[r²SCAN] Cs2 O4 Os1 (No. 36): net magnetization = 0.00 μB/atom
[r²SCAN] Bi3 Hf2 Ni2 (No. 160): net magnetization = 0.00 μB/atom
[r²SCAN] Be1 Nb2 Tc1 (No. 225): net magnetization = 0.00 μB/atom
[r2SCAN+rVV10] Nb1 S3 (No. 11): net magnetization = 0.00 μB/atom
[r²SCAN] La2 Mg1 Sn2 (No. 127): net magnetization = 0.00 μB/atom
[r²SCAN] Al1 Au1 Ti1 (No. 194): net magnetization = 0.00 μB/atom
[HSE06] Cd1 Li2 Si1 Te4 (No. 111): net magnetization = 0.00 μB/atom
[r2SCAN+rVV10] CsCu2Br3 (Cmcm): net magnetization = 0.00 μB/atom
[r²SCAN] Ga2 Li1 (No. 123): net magnetization = 0.00 μB/atom
[r2SCAN+rVV10] SrLa3SbSe3 (Pm-3m): net magnetization = 0.00 μB/atom
[r²SCAN] Li3 Nb1 O4 (No. 215): net magnetization = 0.00 μB/atom
[r²SCAN] LaGeSi (P63/mmc): net magnetization = 0.00 μB/atom